CdAgCuGeS3Se (No. 1) by r2SCAN meta-GGA => orientationally averaged effective hole mass (harmonic average) 0.313 mₑ, Γ-point frequency of the computational cell's topmost phonon branch 361.1 1/cm, Ag2CdGeS3Se–Cu2CdGeS3Se mixing energy (Cm endmembers as reference) 1.444 meV atom⁻¹